Calculated properties

r2SCAN run on U2Mn3Si5 (uranium manganese silicide) (space group P4/mnc) finished: avg. Bader charge (U) = 1.33 e, avg. Bader charge (Mn) = 0.12 e, avg. Bader charge (Si) = -0.60 e
r2SCAN run on Y3RhIr2Ga2Sn (space group Amm2) finished: Rh–Ga nearest-neighbor distance = 2.65 Å, Rh–Sn nearest-neighbor distance = 2.70 Å, Ir–Ga nearest-neighbor distance = 2.73 Å, Y–Rh nearest-neighbor distance = 2.83 Å, Y–Ir nearest-neighbor distance = 2.89 Å